Calculated properties

At the r²SCAN level, Co7Ni8Ga (Cmmm) shows a rigidity modulus of 82 GPa and a Young's modulus E of 217 GPa.